Relaxed structures from a DFT study of these cases:
- tris(methylcyclopentadienyl)yttrium adsorbed on a full inhibitor layer of (dimethylamino)trimethylsilane (bound by SiMe3(NMe2) + H* → SiC3H9* + C2H7N; 2.8 per nm²) on amorphous SiO2 with 4.1 OH per nm²
- the reaction O-H* + Y(MeCp)3 → O-Y(MeCp)2* + MeCpH (Y(MeCp)3 = tris(methylcyclopentadienyl)yttrium) at a full inhibitor layer of (dimethylamino)trimethylsilane (bound by SiMe3(NMe2) + H* → SiC3H9* + C2H7N; 2.8 per nm²) on amorphous SiO2 with 4.1 OH per nm²
- the reaction O-[C3H9Si]* + Y(MeCp)3 → O-Y(MeCp)2* + [C3H9Si]MeCp (Y(MeCp)3 = tris(methylcyclopentadienyl)yttrium) at a full inhibitor layer of (dimethylamino)trimethylsilane (bound by SiMe3(NMe2) + H* → SiC3H9* + C2H7N; 2.8 per nm²) on amorphous SiO2 with 4.1 OH per nm²
- tris(methylcyclopentadienyl)yttrium adsorbed on a full inhibitor layer of (dimethylamino)trimethylsilane (bound by SiMe3(NMe2) + H* → SiC3H9* + C2H7N; 2.8 per nm²), less one molecule per cell, on amorphous SiO2 with 4.1 OH per nm²
- the reaction O-H* + Y(MeCp)3 → O-Y(MeCp)2* + MeCpH (Y(MeCp)3 = tris(methylcyclopentadienyl)yttrium) at a full inhibitor layer of (dimethylamino)trimethylsilane (bound by SiMe3(NMe2) + H* → SiC3H9* + C2H7N; 2.8 per nm²), less one molecule per cell, on amorphous SiO2 with 4.1 OH per nm²
- the reaction O-[C3H9Si]* + Y(MeCp)3 → O-Y(MeCp)2* + [C3H9Si]MeCp (Y(MeCp)3 = tris(methylcyclopentadienyl)yttrium) at a full inhibitor layer of (dimethylamino)trimethylsilane (bound by SiMe3(NMe2) + H* → SiC3H9* + C2H7N; 2.8 per nm²), less one molecule per cell, on amorphous SiO2 with 4.1 OH per nm²

They can include metastable forms and reference structures, such as a clean host or a free molecule. Learned potentials proposed many of the starting structures, and made any amorphous part.

A slab (C30H65O60Si33Y), relaxed in r2SCAN+rVV10 with the first 34 atoms held:
189
Lattice="12.0481 0 0 -0.1842 12.0409 0 0 0 32.5" pbc="T T F"
H 6.495 8.504 6
H 1.397 2.37 6.221
H 5.891 4.253 6.189
H 11.44 11.547 6.236
O 0.269 11.591 6.618
O 0.771 2.226 6.933
O 8.161 3.645 7.092
H 10.633 4.226 7.212
Si 6.606 3.958 7.436
Si 6.571 8.685 7.449
Si 0.771 0.764 7.654
O 7.192 10.182 7.744
H 2.94 4.14 7.884
Si 9.444 3.98 8.027
O 5.941 2.668 8.148
O 7.549 7.546 8.092
O 5.076 8.57 8.086
O 2.237 0.405 8.21
O 6.488 5.182 8.481
O 9.145 0.083 8.704
O 11.695 0.874 8.784
O 9.067 5.368 8.81
O 3.884 10.753 8.875
O 9.703 2.679 8.951
Si 7.654 6.183 8.968
Si 7.948 10.878 9.001
Si 3.326 0.06 9.347
Si 10.2 1.178 9.301
Si 4.285 9.267 9.312
O 8.806 9.659 9.647
O 2.968 8.441 9.835
O 6.863 11.426 10.101
O 5.329 9.28 10.562
O 2.308 11.819 10.685
Si 3.005 4.299 9.328
O 3.008 5.894 9.461
O 4.468 1.164 9.662
Si 5.353 2.52 9.654
O 4.372 3.747 9.987
O 1.796 3.59 10.144
O 7.295 6.46 10.512
Si 2.845 7.02 10.577
O 6.543 2.647 10.75
O 10.335 1.105 10.909
Si 9.212 9.497 11.216
O 1.403 6.77 11.284
O 10.684 10.043 11.528
O 11.747 3.264 11.566
O 4.137 7.031 11.578
Si 1.315 3.308 11.669
O 9.022 7.976 11.698
Si 7.109 11.488 11.719
O 9.038 3.193 11.752
Si 10.447 2.377 11.923
Si 7.692 7.084 11.935
Si 4.984 8.391 11.909
Si 7.593 2.475 11.963
Si 2.003 0.288 12.135
O 7.897 0.892 12.063
O 8.195 10.377 12.096
O 1.992 1.922 12.214
O 0.31 11.856 12.383
O 6.423 7.956 12.522
O 1.74 4.563 12.636
Si 1.186 6.098 12.756
Si 11.382 10.666 12.849
O 5.907 11.24 12.78
O 4.016 9.251 12.867
O 8.034 5.961 13.024
O 2.74 11.598 13.258
O 10.676 1.887 13.434
O 7.029 2.888 13.425
O 11.748 6.051 13.407
O 0.212 9.426 13.418
O 1.94 7.198 13.697
Si 3.374 10.267 13.947
O 10.323 11.348 13.895
Si 1.144 8.477 14.353
Si 5.921 11.348 14.425
Si 10.166 0.8 14.514
Si 8.37 6.15 14.609
H 4.192 3.474 14.712
O 6.043 0.871 14.811
O 8.61 1.17 14.807
Si 7.209 1.982 14.775
H 5.041 5.023 14.803
O 9.742 7.012 14.765
H 6.676 7.591 14.775
H 1.688 1.762 14.923
Si 11.269 6.516 14.914
O 2.325 9.444 14.866
O 4.529 10.729 14.96
O 7.131 10.566 15.129
O 8.692 4.771 15.343
O 7.13 6.931 15.309
C 4.514 4.268 15.392
O 0.125 7.8 15.41
H 0.666 10.911 15.637
H 0.909 3.12 15.73
H 8.003 4.171 15.685
H 3.612 4.733 15.8
O 10.896 0.968 15.925
C 1.402 2.16 15.901
O 11.478 5.338 15.979
O 6.972 2.945 16.055
H 9.529 8.944 16.111
H 10.035 10.608 16.405
H 2.324 2.339 16.455
C 9.366 9.818 16.742
Si 7.6 10.363 16.73
C 0.772 11.275 16.657
Si 0.277 0.953 16.759
Si 5.584 3.611 16.764
H 1.834 11.226 16.905
H 4.435 1.438 17.134
H 5.455 9.217 17.236
H 10.08 2.988 17.314
H 6.794 8.074 17.275
H 0.237 10.578 17.306
H 8.292 0.693 17.352
H 6.75 5.714 17.39
H 2.961 7.421 17.397
C 6.5 9.09 17.531
H 6.583 0.309 17.626
Si 11.234 5.184 17.621
C 4.722 2.296 17.747
H 1.469 8.291 17.734
H 3.003 9.15 17.663
C 7.415 11.956 17.679
H 8.978 4.265 17.81
H 9.651 9.555 17.765
H 1.316 3.942 17.935
C 6.164 4.953 17.908
H 9.574 7.008 17.855
C 9.976 3.857 17.965
C 2.525 8.227 17.999
H 11.205 7.64 18.102
H 3.814 2.71 18.196
H 1.532 5.673 18.188
C 10.551 6.786 18.293
C 0.858 4.833 18.366
H 5.298 5.454 18.352
C 11.972 1.301 18.556
H 5.342 1.93 18.568
H 6.562 9.207 18.616
H 6.76 4.543 18.727
H 7.615 11.751 18.736
H 10.981 0.917 18.811
H 12.009 2.349 18.842
H 4.465 10.425 18.8
H 2.82 0.335 18.906
H 10.041 3.518 19.002
H 0.649 0.758 19.167
H 0.798 4.696 19.449
H 10.41 6.699 19.375
H 11.385 10.373 19.434
C 2.711 7.971 19.462
H 4.898 8.201 19.742
C 4.236 11.026 19.664
C 3.247 12.038 19.731
H 0.648 7.482 20.146
C 3.935 7.96 20.165
H 10.536 9.126 20.342
C 1.696 7.596 20.387
C 10.902 10.151 20.391
H 10.034 10.814 20.46
H 1.916 2.051 20.769
C 4.858 10.952 20.924
C 3.476 0.593 21.011
H 5.649 10.273 21.209
H 3.443 2.699 21.341
Y 2.433 9.976 21.265
C 2.767 1.843 21.418
H 0.494 0.453 21.452
C 3.684 7.607 21.508
C 2.299 7.355 21.64
C 11.817 10.337 21.563
C 4.258 11.93 21.763
C 0.407 11.545 21.956
H 4.427 7.5 22.287
H 2.408 1.809 22.448
H 1.796 7.047 22.544
H 11.812 8.334 22.501
C 0.098 9.36 22.523
H 4.727 0.111 22.783
C 1.131 11.301 23.142
C 0.957 9.938 23.483
H 1.705 12.024 23.701
H 1.368 9.441 24.351

A slab (C30H65O60Si33Y), relaxed in r2SCAN+rVV10 with the first 34 atoms held:
189
Lattice="12.0481 0 0 -0.1842 12.0409 0 0 0 32.5" pbc="T T F"
H 6.495 8.504 6
H 1.397 2.37 6.221
H 5.891 4.253 6.189
H 11.44 11.547 6.236
O 0.269 11.591 6.618
O 0.771 2.226 6.933
O 8.161 3.645 7.092
H 10.633 4.226 7.212
Si 6.606 3.958 7.436
Si 6.571 8.685 7.449
Si 0.771 0.764 7.654
O 7.192 10.182 7.744
H 2.94 4.14 7.884
Si 9.444 3.98 8.027
O 5.941 2.668 8.148
O 7.549 7.546 8.092
O 5.076 8.57 8.086
O 2.237 0.405 8.21
O 6.488 5.182 8.481
O 9.145 0.083 8.704
O 11.695 0.874 8.784
O 9.067 5.368 8.81
O 3.884 10.753 8.875
O 9.703 2.679 8.951
Si 7.654 6.183 8.968
Si 7.948 10.878 9.001
Si 3.326 0.06 9.347
Si 10.2 1.178 9.301
Si 4.285 9.267 9.312
O 8.806 9.659 9.647
O 2.968 8.441 9.835
O 6.863 11.426 10.101
O 5.329 9.28 10.562
O 2.308 11.819 10.685
Si 3.008 4.3 9.329
O 3.017 5.896 9.456
O 4.47 1.163 9.663
Si 5.355 2.519 9.657
O 4.374 3.746 9.987
O 1.799 3.602 10.154
O 7.3 6.457 10.515
Si 2.853 7.019 10.574
O 6.543 2.646 10.758
O 10.333 1.097 10.909
Si 9.219 9.49 11.212
O 1.411 6.777 11.279
O 10.69 10.048 11.508
O 11.746 3.258 11.564
O 4.145 7.028 11.573
Si 1.313 3.318 11.677
O 9.025 7.971 11.701
Si 7.114 11.475 11.719
O 9.044 3.181 11.757
Si 10.453 2.365 11.927
Si 7.693 7.08 11.941
Si 4.982 8.392 11.912
Si 7.598 2.467 11.968
Si 2.005 0.297 12.129
O 7.887 0.882 12.071
O 8.209 10.374 12.096
O 1.993 1.93 12.217
O 0.315 11.857 12.384
O 6.424 7.963 12.522
O 1.72 4.577 12.647
Si 1.175 6.118 12.753
Si 11.391 10.658 12.833
O 5.923 11.198 12.789
O 4.007 9.228 12.887
O 8.012 5.96 13.042
O 2.763 11.593 13.221
O 10.693 1.865 13.433
O 7.056 2.874 13.441
O 11.719 6.103 13.355
O 0.214 9.409 13.383
O 1.935 7.21 13.704
Si 3.358 10.266 13.945
O 10.339 11.319 13.9
Si 1.128 8.485 14.357
Si 5.921 11.318 14.43
Si 10.208 0.776 14.522
Si 8.328 6.167 14.634
H 4.897 4.707 14.747
H 6.628 7.591 14.7
O 6.079 0.842 14.805
O 8.65 1.14 14.815
Si 7.251 1.949 14.775
H 4.139 3.109 14.762
O 9.712 7.009 14.77
Si 11.245 6.521 14.881
O 2.276 9.497 14.88
O 4.513 10.731 14.956
H 1.861 0.479 15.06
O 7.098 10.525 15.188
O 7.07 6.971 15.29
C 4.425 3.958 15.389
O 8.629 4.81 15.412
O 0.095 7.802 15.391
H 7.955 4.184 15.732
H 1.749 2.05 15.837
H 3.507 4.394 15.791
O 10.973 0.946 15.916
O 11.503 5.31 15.889
C 1.749 0.974 16.025
H 11.572 10.186 15.986
O 7.002 2.886 16.07
H 9.536 9.159 16.356
H 2.636 0.729 16.614
Si 5.563 3.442 16.766
Si 7.39 10.319 16.825
Si 0.187 0.403 16.85
C -0.094 10.594 16.922
H 8.333 8.059 17.018
C 8.729 9.072 17.083
H 0.878 10.139 17.109
H 4.779 1.144 17.237
H 5.473 8.769 17.224
H 9.002 0.279 17.282
H 1.468 3.54 17.33
H 6.381 5.733 17.266
H 10.193 3.01 17.385
H 7.304 0.663 17.549
Si 11.568 5.081 17.537
H 1.958 5.216 17.634
H 2.87 9.184 17.568
H 5.018 10.444 17.614
C 7.872 11.92 17.649
C 5.824 9.71 17.651
H 11.282 10.256 17.713
C 4.85 2.077 17.801
C 6.06 4.865 17.846
C 1.233 4.441 17.897
H 9.249 4.406 17.9
C 10.21 3.902 18.014
H 3.845 2.344 18.139
H 10.367 7.16 18.134
H 9.155 9.212 18.08
H 0.07 7.412 18.199
H 3.851 6.797 18.284
C 11.318 6.701 18.413
H 6.865 4.578 18.526
H 5.209 5.165 18.462
C 2.657 8.666 18.493
C 0.024 1.058 18.582
H 5.453 1.897 18.692
H 0.151 2.135 18.662
H 6.121 9.532 18.694
H 7.993 11.715 18.718
C 3.173 7.401 18.87
H 11.098 0.798 19.006
H 1.367 4.223 18.96
H 10.306 3.588 19.057
H 0.792 0.586 19.204
H 3.23 11.851 19.219
H 6.912 7.297 19.341
H 11.301 6.536 19.494
C 1.806 9.108 19.523
H 1.257 10.037 19.535
H 5.865 11.932 19.754
C 2.635 7.078 20.133
C 3.694 11.634 20.171
C 6.524 7.494 20.331
Y 4.343 9.089 20.544
C 5.083 11.674 20.452
C 1.803 8.145 20.557
H 5.135 5.794 20.655
H 2.81 6.169 20.69
H 7.595 9.357 20.944
C 5.595 6.697 21.025
C 6.883 8.577 21.174
C 3.031 11.264 21.359
H 1.964 11.167 21.493
H -0.012 7.728 21.627
C 0.972 8.176 21.801
C 5.262 11.346 21.809
H 0.799 9.196 22.147
C 5.345 7.284 22.288
H 6.209 11.29 22.324
C 6.164 8.437 22.379
C 3.998 11.067 22.378
H 1.44 7.617 22.615
H 3.672 6.115 22.975
H 6.231 9.083 23.241
C 4.483 6.725 23.377
C 3.706 10.761 23.813
H 2.835 10.109 23.919
H 5.064 6.085 24.048
H 4.041 7.513 23.99
H 4.55 10.277 24.306
H 3.489 11.676 24.372

A slab (C30H65O60Si33Y), relaxed in r2SCAN+rVV10 with the first 34 atoms held:
189
Lattice="12.0481 0 0 -0.1842 12.0409 0 0 0 32.5" pbc="T T F"
H 6.495 8.504 6
H 1.397 2.37 6.221
H 5.891 4.253 6.189
H 11.44 11.547 6.236
O 0.269 11.591 6.618
O 0.771 2.226 6.933
O 8.161 3.645 7.092
H 10.633 4.226 7.212
Si 6.606 3.958 7.436
Si 6.571 8.685 7.449
Si 0.771 0.764 7.654
O 7.192 10.182 7.744
H 2.94 4.14 7.884
Si 9.444 3.98 8.027
O 5.941 2.668 8.148
O 7.549 7.546 8.092
O 5.076 8.57 8.086
O 2.237 0.405 8.21
O 6.488 5.182 8.481
O 9.145 0.083 8.704
O 11.695 0.874 8.784
O 9.067 5.368 8.81
O 3.884 10.753 8.875
O 9.703 2.679 8.951
Si 7.654 6.183 8.968
Si 7.948 10.878 9.001
Si 3.326 0.06 9.347
Si 10.2 1.178 9.301
Si 4.285 9.267 9.312
O 8.806 9.659 9.647
O 2.968 8.441 9.835
O 6.863 11.426 10.101
O 5.329 9.28 10.562
O 2.308 11.819 10.685
Si 3.007 4.297 9.329
O 3.019 5.894 9.457
O 4.471 1.161 9.663
Si 5.356 2.518 9.657
O 4.372 3.742 9.99
O 1.792 3.598 10.147
O 7.293 6.461 10.512
Si 2.852 7.019 10.573
O 6.547 2.645 10.755
O 10.334 1.098 10.909
Si 9.209 9.492 11.215
O 1.409 6.771 11.275
O 10.683 10.039 11.517
O 11.746 3.253 11.579
O 4.141 7.03 11.576
Si 1.314 3.31 11.672
O 9.019 7.972 11.701
Si 7.107 11.482 11.718
O 9.045 3.18 11.767
Si 10.452 2.359 11.938
Si 7.685 7.083 11.937
Si 4.98 8.393 11.911
Si 7.597 2.468 11.971
Si 1.998 0.29 12.129
O 7.895 0.884 12.068
O 8.192 10.372 12.097
O 1.993 1.923 12.21
O 0.305 11.853 12.375
O 6.42 7.961 12.525
O 1.738 4.566 12.638
Si 1.188 6.103 12.748
Si 11.39 10.651 12.837
O 5.9 11.235 12.775
O 4.01 9.246 12.874
O 8.009 5.957 13.029
O 2.737 11.595 13.245
O 10.685 1.854 13.446
O 7.04 2.873 13.438
O 11.737 6.079 13.363
O 0.228 9.409 13.385
O 1.947 7.195 13.697
Si 3.359 10.267 13.946
O 10.334 11.312 13.9
Si 1.142 8.471 14.348
Si 5.905 11.342 14.417
Si 10.183 0.762 14.527
Si 8.361 6.139 14.611
O 9.733 7.001 14.749
O 6.048 0.862 14.814
O 8.623 1.131 14.809
Si 7.229 1.956 14.779
H 6.664 7.564 14.77
H 1.881 1.14 14.942
H 4.196 3.597 14.895
Si 11.264 6.512 14.882
O 2.303 9.461 14.873
H 5.117 5.107 14.975
O 4.508 10.74 14.959
O 7.1 10.544 15.13
O 8.69 4.759 15.334
O 7.132 6.933 15.327
O 0.111 7.797 15.391
H 1.203 2.644 15.565
C 4.59 4.359 15.574
H 8.017 4.143 15.677
O 10.913 0.902 15.945
C 1.581 1.66 15.855
O 11.492 5.309 15.907
H 0.135 10.423 15.928
H 3.734 4.85 16.048
O 7.018 2.904 16.071
H 9.266 8.657 16.291
H 9.902 10.295 16.334
H 2.483 1.805 16.452
Si 7.492 10.319 16.743
Si 0.286 0.699 16.782
C 9.194 9.613 16.806
C 0.469 10.918 16.839
Si 5.695 3.6 16.862
H 1.538 10.732 16.948
H 4.519 1.45 17.201
H 6.333 8.156 17.152
H 10.192 2.929 17.304
H 5.207 9.518 17.309
H 8.41 0.586 17.355
H 6.951 5.65 17.533
C 6.226 9.179 17.512
H 6.673 0.387 17.631
H 1.447 3.826 17.595
Si 11.377 5.115 17.559
H 2.531 8.716 17.638
H 9.113 4.244 17.747
H -0.052 10.436 17.669
C 7.457 11.926 17.685
C 4.791 2.301 17.828
H 4.464 6.874 17.811
H 9.51 9.469 17.843
C 10.097 3.817 17.93
H 1.705 5.539 17.945
C 6.441 4.827 18.037
H 9.777 6.939 18.044
H 11.438 7.557 18.03
C 1.044 4.689 18.129
H 3.868 2.725 18.237
H 4.106 11.386 18.238
C 10.809 6.716 18.329
C 0.089 1.251 18.545
C 2.687 8.039 18.466
C 3.71 7.065 18.561
H 6.404 9.173 18.595
H 5.376 1.928 18.671
H 0.03 2.326 18.682
H 7.151 4.325 18.699
H 5.655 5.25 18.662
H 7.647 11.701 18.74
H 11.244 0.799 18.987
H 10.141 3.507 18.978
H 0.957 0.888 19.106
H 1.087 4.474 19.2
H 1.72 10.703 19.229
C 3.858 11.293 19.285
H 10.842 6.643 19.42
C 1.908 7.954 19.639
C 3.545 6.377 19.78
C 2.595 10.953 19.806
H 1.035 8.546 19.872
H 4.157 5.567 20.15
H 6.688 6.68 20.251
H 5.769 11.819 20.315
Y 4.29 8.91 20.409
C 4.731 11.522 20.378
C 2.441 6.934 20.466
H 7.653 9.18 20.471
C 6.406 7.406 21
C 6.902 8.729 21.106
C 2.674 10.933 21.217
H 1.099 5.668 21.562
C 3.998 11.304 21.563
C 1.845 6.448 21.75
H 0.77 10.064 21.725
C 5.495 7.209 22.058
C 6.304 9.331 22.229
C 1.542 10.698 22.167
H 4.957 6.298 22.276
H 1.337 7.25 22.29
H 2.597 6.016 22.414
H 1.062 11.642 22.444
H 6.48 10.339 22.574
H 4.366 11.415 22.572
C 5.411 8.406 22.816
H 1.876 10.225 23.094
H 3.673 8.057 24.047
C 4.623 8.597 24.074
H 4.407 9.65 24.26
H 5.176 8.223 24.942

A slab (C12H44O60Si33), relaxed in r2SCAN+rVV10 with the first 34 atoms held:
149
Lattice="12.0481 0 0 -0.1842 12.0409 0 0 0 27.5" pbc="T T F"
H 6.495 8.504 6
H 1.397 2.37 6.221
H 5.891 4.253 6.189
H 11.44 11.547 6.235
O 0.269 11.591 6.618
O 0.771 2.226 6.933
O 8.161 3.645 7.092
H 10.633 4.226 7.212
Si 6.606 3.958 7.436
Si 6.571 8.685 7.449
Si 0.771 0.764 7.654
O 7.192 10.182 7.743
H 2.94 4.14 7.884
Si 9.444 3.98 8.027
O 5.941 2.668 8.148
O 7.549 7.546 8.092
O 5.076 8.57 8.086
O 2.237 0.405 8.21
O 6.488 5.182 8.481
O 9.145 0.083 8.704
O 11.695 0.874 8.784
O 9.067 5.368 8.81
O 3.884 10.753 8.875
O 9.703 2.679 8.951
Si 7.654 6.183 8.968
Si 7.948 10.878 9
Si 3.326 0.06 9.347
Si 10.2 1.178 9.301
Si 4.285 9.267 9.312
O 8.806 9.659 9.647
O 2.968 8.441 9.835
O 6.863 11.426 10.101
O 5.329 9.28 10.562
O 2.308 11.819 10.685
Si 3.022 4.3 9.327
O 3.072 5.896 9.453
O 4.476 1.156 9.66
Si 5.365 2.508 9.665
O 4.373 3.728 9.996
O 1.789 3.634 10.145
O 7.278 6.472 10.506
Si 2.875 7.019 10.563
O 6.533 2.623 10.792
O 10.336 1.097 10.905
O 1.423 6.776 11.24
Si 9.186 9.458 11.215
O 11.721 3.284 11.55
O 10.67 9.988 11.477
O 4.129 7.051 11.602
Si 1.287 3.33 11.656
O 8.996 7.945 11.731
Si 7.106 11.472 11.722
O 9.036 3.163 11.765
Si 10.449 2.361 11.926
Si 4.975 8.415 11.93
Si 7.597 2.441 12.003
Si 7.654 7.06 11.953
Si 1.955 0.308 12.105
O 7.919 0.86 12.073
O 8.177 10.345 12.098
O 1.952 1.939 12.195
O 0.26 11.859 12.277
O 6.403 7.947 12.538
O 1.703 4.579 12.642
Si 1.178 6.124 12.703
Si 11.398 10.631 12.763
O 5.897 11.245 12.782
O 3.999 9.276 12.895
O 7.952 5.87 12.986
O 11.698 6.154 13.247
O 2.648 11.61 13.244
O 0.28 9.412 13.286
O 10.751 1.829 13.415
O 7.084 2.822 13.491
O 1.925 7.188 13.698
Si 3.309 10.309 13.942
O 10.357 11.256 13.852
Si 1.127 8.491 14.308
Si 5.889 11.332 14.43
Si 10.283 0.713 14.483
Si 8.549 5.645 14.474
O 9.25 4.188 14.589
O 8.744 1.06 14.837
Si 7.375 1.936 14.849
Si 11.263 6.519 14.788
O 9.681 6.791 14.766
O 6.2 0.82 14.875
H 5.291 4.727 14.889
O 2.262 9.483 14.885
O 4.424 10.868 14.939
H 4.268 3.301 15.018
H 5.436 7.729 15.054
H 1.894 3.557 15.228
H 10.036 4.152 15.15
O 6.931 10.347 15.168
O 0.032 7.834 15.309
H 6.736 6.487 15.488
C 4.731 4.11 15.589
O 7.385 5.784 15.58
O 11.168 0.841 15.823
O 11.59 5.284 15.767
H 0.696 2.507 15.984
H 3.926 4.712 16.013
C 5.347 8.09 16.085
O 7.205 2.803 16.185
C 1.437 3.283 16.181
H 4.336 8.492 16.174
H 8.812 8.293 16.295
H 10.805 9.874 16.322
H 2.434 6.417 16.359
Si 6.604 9.415 16.522
H 0.428 10.283 16.715
H 2.218 2.858 16.813
H 5.406 7.24 16.772
Si 5.826 3.387 16.916
Si 0.641 4.783 16.919
H 4.526 1.267 17.006
C 8.21 8.697 17.108
C 11.442 10.358 17.062
Si 11.19 0.102 17.314
C 1.878 6.136 17.256
H 8.554 11.947 17.402
H 1.394 7.034 17.646
H 8.797 9.462 17.619
H 4.903 10.877 17.593
C 4.916 1.977 17.738
H 8.025 7.888 17.819
H 1.453 0.735 17.921
H 7.023 5.334 17.893
C 5.865 10.452 17.881
H 2.605 5.797 18
H 11.368 9.782 17.988
C 9.498 0.334 18.059
H 9.26 1.395 18.173
H 6.523 11.269 18.182
H 4.075 2.36 18.324
H 10.882 3.737 18.26
C 6.341 4.569 18.261
C 0.467 0.866 18.372
H 5.567 1.431 18.425
C 11.667 4.475 18.445
H 0.316 1.928 18.557
H 5.465 5.058 18.696
H 11.178 5.405 18.744
H 5.702 9.822 18.761
H 9.226 11.898 19.039
H 6.838 4.021 19.066
H 0.477 0.357 19.34
H 0.216 4.129 19.291

A slab (C30H65O60Si33Y), relaxed in r2SCAN+rVV10 with the first 34 atoms held:
189
Lattice="12.0481 0 0 -0.1842 12.0409 0 0 0 32.5" pbc="T T F"
H 6.495 8.504 6
H 1.397 2.37 6.221
H 5.891 4.253 6.189
H 11.44 11.547 6.236
O 0.269 11.591 6.618
O 0.771 2.226 6.933
O 8.161 3.645 7.092
H 10.633 4.226 7.212
Si 6.606 3.958 7.436
Si 6.571 8.685 7.449
Si 0.771 0.764 7.654
O 7.192 10.182 7.744
H 2.94 4.14 7.884
Si 9.444 3.98 8.027
O 5.941 2.668 8.148
O 7.549 7.546 8.092
O 5.076 8.57 8.086
O 2.237 0.405 8.21
O 6.488 5.182 8.481
O 9.145 0.083 8.704
O 11.695 0.874 8.784
O 9.067 5.368 8.81
O 3.884 10.753 8.875
O 9.703 2.679 8.951
Si 7.654 6.183 8.968
Si 7.948 10.878 9.001
Si 3.326 0.06 9.347
Si 10.2 1.178 9.301
Si 4.285 9.267 9.312
O 8.806 9.659 9.647
O 2.968 8.441 9.835
O 6.863 11.426 10.101
O 5.329 9.28 10.562
O 2.308 11.819 10.685
Si 3.032 4.311 9.323
O 3.105 5.906 9.435
O 4.477 1.154 9.659
Si 5.364 2.505 9.658
O 4.374 3.722 10.001
O 1.788 3.666 10.141
O 7.341 6.435 10.539
Si 2.867 7.016 10.552
O 6.556 2.618 10.759
O 10.324 1.08 10.909
O 1.392 6.748 11.175
Si 9.171 9.469 11.228
O 10.629 10.076 11.493
O 11.744 3.246 11.556
O 4.109 7.047 11.606
Si 1.311 3.352 11.658
Si 7.096 11.481 11.71
O 9.06 3.169 11.757
O 9.002 7.957 11.764
Si 10.464 2.339 11.922
Si 4.965 8.411 11.922
Si 7.611 2.449 11.972
Si 7.666 7.051 12.004
Si 1.96 0.344 12.096
O 7.917 0.867 12.094
O 8.148 10.348 12.105
O 2.015 1.977 12.183
O 0.231 11.986 12.265
O 6.398 7.956 12.511
O 1.684 4.613 12.639
Si 1.126 6.155 12.662
O 5.839 11.258 12.698
Si 11.369 10.751 12.757
O 3.978 9.293 12.853
O 7.91 5.932 13.135
O 11.658 6.148 13.236
O 0.311 9.565 13.228
O 2.636 11.639 13.241
O 7.084 2.881 13.439
O 10.684 1.911 13.465
O 1.852 7.277 13.599
H 4.379 2.99 13.941
Si 3.309 10.323 13.91
O 10.339 11.366 13.872
H 9.842 3.822 14.061
Si 1.093 8.584 14.24
Si 5.883 11.341 14.341
H 5.074 4.534 14.451
Si 10.253 0.793 14.574
Si 8.516 5.605 14.624
O 6.188 0.847 14.715
O 9.173 4.104 14.69
Si 7.314 1.997 14.797
C 4.416 3.716 14.756
Si 11.3 6.555 14.802
O 8.713 1.195 14.947
H 3.414 4.118 14.886
O 9.713 6.693 14.853
H 5.906 7.513 14.895
O 2.268 9.504 14.85
O 4.445 10.866 14.893
O 6.999 10.427 15.033
O -0.055 7.983 15.202
H 1.68 3.215 15.495
H 3.058 6.248 15.498
H 4.609 8.473 15.641
O 11.901 5.471 15.807
C 5.596 8.038 15.798
O 11.107 0.891 15.925
O 7.51 5.66 15.851
H 9.228 9.199 16.028
H 3.744 0.859 16.056
O 6.769 2.839 16.105
Si 5.047 2.943 16.319
Si 6.792 9.368 16.321
H 11.665 9.935 16.428
C 1.433 3.408 16.541
C 2.561 6.357 16.459
H 5.474 7.285 16.577
H 2.231 7.395 16.559
H 8.597 7.688 16.649
H 1.087 10.914 16.573
H 0.49 2.896 16.735
C 8.509 8.768 16.728
Si 1.14 5.211 16.842
C 4.308 1.341 16.853
H 10.428 4.362 16.947
C 0.146 10.651 17.058
H 5.091 0.654 17.175
H 9.143 2.047 17.212
H 2.187 2.958 17.184
H 3.301 6.214 17.247
H 8.771 11.433 17.335
Si 11.347 0.11 17.396
H 4.998 10.568 17.528
H 5.009 5.17 17.568
H 3.67 1.516 17.721
Y 7.392 4.599 17.676
H 8.804 9.065 17.732
C 9.864 4.05 17.81
C 4.891 4.099 17.781
C 6.02 10.267 17.763
C 9.182 2.828 17.952
H 6.892 7.109 18.03
H 0.391 10.143 17.995
H 3.854 3.999 18.143
H 6.581 11.151 18.075
C 9.513 11.642 18.106
H 1.214 1.338 18.424
C 0.159 1.178 18.641
C 0.705 5.657 18.59
H 0.218 6.636 18.618
H 5.962 9.596 18.625
H 9.646 10.732 18.697
H 9.298 0.366 18.77
H 11.728 2.147 18.784
H 5.362 3.8 18.752
C 9.626 4.805 18.984
H 0.071 4.934 19.096
C 6.85 6.993 19.11
C 8.536 2.821 19.214
H 1.636 5.729 19.159
H 10.031 5.783 19.197
H 4.837 6.178 19.47
H 0.107 0.649 19.599
H 7.933 2.023 19.623
H 7.881 8.771 19.728
H 3.211 1.107 19.836
H 1.706 3.329 19.791
C 5.748 6.636 19.831
C 8.832 4.039 19.871
C 7.788 7.72 20.034
H 8.811 7.333 20.06
C 3.52 2.094 20.163
C 2.723 3.263 20.151
H 6.084 0.745 20.317
C 4.748 2.392 20.779
C 3.457 4.293 20.765
H 3.101 5.296 20.97
C 5.803 1.397 21.154
C 4.708 3.758 21.151
C 5.929 6.999 21.218
C 8.466 4.404 21.271
C 7.111 7.638 21.368
H 6.711 1.889 21.513
H 7.395 4.321 21.451
H 8.774 5.422 21.506
H 5.445 4.262 21.762
H 5.468 0.734 21.96
H 8.971 3.737 21.974
H 5.214 6.781 22
H 7.949 9.245 22.499
C 7.71 8.184 22.61
H 8.651 7.678 22.849
H 7.038 8.07 23.459
